DFT results

Q: What does detailed balance with unit sticking on rev-vdW-DF2 give for CH<sub>3</sub>CHCH<sub>2</sub>_ads on molybdenum (321) (remark: this method missed its lab check on binding energies)?
A: The log10 k<sub>des</sub>(200 °C) in s⁻¹ is -1.4, the log10 k<sub>des</sub>(300 °C) in s⁻¹ is 1.9 and the log10 k<sub>des</sub>(400 °C) in s⁻¹ is 4.1.